| formula | symmetry | theory | result |
|---|---|---|---|
| RbMgCrBr6 | P312 | PBEsol | net magnetic moment 0.33 μB/atom |
| tetragonal O4 Ti1 V1 | No. 109 | r2SCAN | density of states within about 0.4 eV of the Fermi level 0.285 states/eV per atom; spin polarisation near the Fermi level 99.73 %; largest spin moment on one atom 1.039 μB |
| IrTaO4 | P2/c | AM05 | hole mass (harmonic mean over directions) 1.593 m_e |
| tetragonal Ni4 Rh1 | No. 139 | PBEsol+SOC | density of states within about 0.2 eV of the Fermi level 1.635 states/eV per atom; largest spin moment on one atom 0.669 μB; largest orbital moment on one atom, in size 0.056 μB |